formula, case, theory, remark, highest temperature of the ALD window (scanned from 50 to 400 °C) [°C]
"three-reactant thermal ALD of tungsten on the W(110) facet, with a WOCl4 dose, then a HI dose, then a H2 dose", "doses: 10 Pa for 2 s then 100 Pa for 10 s then 100 Pa for 10 s, with 5 s purges", a mean-field microkinetic model on rev-vdW-DF2 (worse than guessing on published processes), "this model missed its lab check; the precursor may go on decomposing, so the real window may end far lower; the film may be impure; by-products leave only because the model's crowding weakens their binding; the window has gaps", 400